First-principles data

crystal  system  theory  remark  result
a-HfO2 (6.7 OH/nm²)  Si atom (in Cl5Si2; bonded to 2 Cl and Si, and to O of the surface) of reacted Si2Cl6 (split into Cl5Si2 (on O) and Cl (with no bond to the surface)), surface concentration Γ = 0.84 nm⁻²  r²SCAN+rVV10  one small patch, and a learned potential made the glass; other products may be lower  shortest bond length Si-Cl 2.04 Å; longest bond length Si-Cl 2.05 Å; bond length Si-Si 2.36 Å; bond length Si-O (to the surface) 1.60 Å; height above the adsorbate-free surface's top heavy atom 0.1 Å
bare Si(100), with buckled dimers (p(2×2))  Si atom (in Cl5Si2; bonded to 2 Cl and Si, and to Si of the surface) of reacted Si2Cl6 (split into Cl5Si2 (on Si) and Cl (on Si)), coverage 0.85 per nm²  r²SCAN+rVV10  other products may be lower  shortest bond length Si-Cl 2.05 Å; longest bond length Si-Cl 2.07 Å; bond length Si-Si 2.35 Å; bond length Si-Si (to the surface) 2.33 Å; height above the adsorbate-free surface's top heavy atom 1.8 Å
Co(0001) (clean surface)  Si atom (in Cl2Si; bonded to 2 Cl, and to 2 Co of the surface) of reacted SiH2Cl2 (split into Cl2Si (on Co) and 2 × H (on Co)), surface concentration Γ = 1.19 nm⁻²  r²SCAN+rVV10  other products may be lower  shortest bond length Si-Cl 2.06 Å; longest bond length Si-Cl 2.13 Å; shortest bond length Si-Co (to the surface) 2.20 Å; longest bond length Si-Co (to the surface) 2.21 Å; height above the adsorbate-free surface's top heavy atom 1.9 Å
pristine (001) facet of C54-type TiSi2  Si atom (in Cl3Si; bonded to 3 Cl, and to Si of the surface) of reacted SiCl4 (split into Cl3Si (on Si and Ti) and Cl (on Ti)), surface concentration Γ = 0.64 nm⁻²  r²SCAN+rVV10  the thin slab distorts; the surface is metastable, as it has a lower form; other products may be lower  shortest bond length Si-Cl 2.05 Å; longest bond length Si-Cl 2.15 Å; bond length Si-Si (to the surface) 2.29 Å; height above the adsorbate-free surface's top heavy atom 2.3 Å
clean (100) surface of TiN  Si atom (in Cl3Si; bonded to 3 Cl, and to Ti of the surface) of reacted SiCl4 (split into Cl3Si (on Ti) and Cl (on Ti)), surface concentration Γ = 0.86 nm⁻²  r²SCAN+rVV10  other products may be lower  shortest bond length Si-Cl 2.06 Å; longest bond length Si-Cl 2.22 Å; bond length Si-Ti (to the surface) 2.63 Å; height above the adsorbate-free surface's top heavy atom 2.4 Å
AlN(0001), with NH2 on three in four of the top Al atoms and NH3 on the rest  Si atom (in Cl5Si2; bonded to 2 Cl and Si, and to N of the surface) of reacted Si2Cl6 (split into Cl5H2NSi2 (with NH2 from the slab, with no bond to the surface) and Cl (on Al)), coverage 1.00 per nm²  r²SCAN+rVV10  the slab has an unscreened polarization field; other products may be lower  shortest bond length Si-Cl 2.04 Å; longest bond length Si-Cl 2.06 Å; bond length Si-Si 2.36 Å; bond length Si-N (to the surface) 1.68 Å; height above the adsorbate-free surface's top heavy atom 3.9 Å
a-Al2O3 (7.2 OH/nm²)  Si atom (bonded to 3 Cl and Si) of intact adsorbed Si2Cl6, surface concentration Γ = 0.90 nm⁻²  r²SCAN+rVV10  one small patch, and a learned potential made the glass; the surface is metastable, as it has a lower form; a bond of the surface opens  shortest bond length Si-Cl 2.03 Å; longest bond length Si-Cl 2.08 Å; bond length Si-Si 2.37 Å; height above the adsorbate-free surface's top heavy atom 1.4 Å
a-InGaZnO4 (6.9 OH/nm²)  Si atom (in Cl5Si2; bonded to 2 Cl and Si, and to O of the surface) of reacted Si2Cl6 (split into Cl5Si2 (on O) and Cl (on Ga)), surface concentration Γ = 0.86 nm⁻²  r²SCAN+rVV10  one small patch, and a learned potential made the glass; the surface is metastable, as it has a lower form; other products may be lower  shortest bond length Si-Cl 2.05 Å; longest bond length Si-Cl 2.08 Å; bond length Si-Si 2.36 Å; bond length Si-O (to the surface) 1.61 Å; height above the adsorbate-free surface's top heavy atom 0.8 Å
bare Ir(111)  Si atom (in Cl2Si; bonded to 2 Cl, and to 3 Ir of the surface) of reacted SiHCl3 (split into Cl2Si (on Ir), H (on Ir) and Cl (on Ir)), coverage 0.98 per nm²  r²SCAN+rVV10  other products may be lower  shortest bond length Si-Cl 2.04 Å; longest bond length Si-Cl 2.14 Å; shortest bond length Si-Ir (to the surface) 2.27 Å; longest bond length Si-Ir (to the surface) 2.89 Å; height above the adsorbate-free surface's top heavy atom 1.9 Å
a-SiO2 (4.1 OH/nm²)  Si atom (in Cl5Si2; bonded to 2 Cl and Si, and to O of the surface) of the adsorbed product of the step O-H* + Si2Cl6 → O-Si(SiCl3)Cl2* + HCl (SiCl3 = trichlorosilyl), surface concentration Γ = 0.69 nm⁻²  r²SCAN+rVV10  one small patch, and a learned potential made the glass; the surface is metastable, as it has a lower form; the product may have lower forms  shortest bond length Si-Cl 2.03 Å; longest bond length Si-Cl 2.04 Å; bond length Si-Si 2.33 Å; bond length Si-O (to the surface) 1.61 Å; height above the adsorbate-free surface's top heavy atom 1.1 Å